Calculated properties

formula; symmetry; case; observed; functional; remark; result
SnSi5C6; P3m1; neutral H interstitial, 48-atom cell, from the pure elements; -; DFT (PBEsol); -; energy of formation 1.90 eV
BaPtSb; P-6m2, no. 187; -; a = 4.535, c = 4.884 Å (ordered AlB2 type); r2SCAN meta-GGA; -; "cell length a 4.563 Å; lattice parameter c 4.964 Å"
Zn5S4Se; R3m, no. 160; (11-20) slab, 5.7 Å thick film; -; PET-OMat-S (machine-learned potential); -; surface energy γ 0.39 J/m²
palladium; Fm-3m, no. 225; Co on a lattice site (Co_{Pd}), site fraction 1/27; -; PET-OMat-S (machine-learned potential); -; substitution energy 0.04 eV
SrSnP; P4/nmm; (100) surface, 8.6 Å film; -; DFT (PBEsol); -; electronic density of states near the Fermi level (within about 0.2 eV) 0.335 states/eV per atom
Li2N2S3O3; C2; -; -; r2SCAN meta-GGA; doubtful: it includes the strain energy of another functional's geometry; formation energy from the elements -0.44 eV/atom
boron antimonide; -; Ge atom occupying a B lattice site (Ge_{B}) in a sheet, site fraction 1/16; -; DFT (PBEsol); -; E_vac − E_CBM 4.65 eV
Ni2CuSn; Ama2, no. 40; (1 0 0) slab, 6.4 Å thick film; -; DFT (PBEsol); -; electron work function 4.75 eV